Calculated properties

LAK on r2SCAN geometries predicts that a Ga atom (with a share of the trapped electrons; neighbours O at 1.86, 1.91 and 1.91 Å; nearest metal Zn at 2.49 Å; 1.87 Å from the defect) at an O vacancy (charge 0; the missing O was bonded to 1 Ga and 2 Zn; nearest metals Zn at 1.7 Å, Ga at 1.9 Å, Zn at 2.5 Å, Zn at 3.3 Å and Ga at 3.8 Å) in amorphous InGaZnO4 of low density (5.53 g/cm³) (remark: such values missed their lab check; a learned potential made the glass; it may ionize in a larger cell) has a ⁷¹Ga quadrupolar coupling constant C_Q of -15.5 MHz and a η (EFG) of 0.37.